crystal & symmetry & case & method & result \\
\hline
MgNiFeRuO6 & R3 & transition: Curie & HSE06 fit to orders & mean-field Curie temperature by the fit to orders in HSE06 487 K; Curie-Weiss temperature by the fit to orders in HSE06 -232 K; magnon bandwidth by the fit to orders in HSE06 158 meV; spin-wave stiffness by the fit to orders in HSE06 186 meV Å² \\
LaMnSiO$_5$ & C2/c, No. 15 & - & r2SCAN & formation energy -3.05 eV per atom \\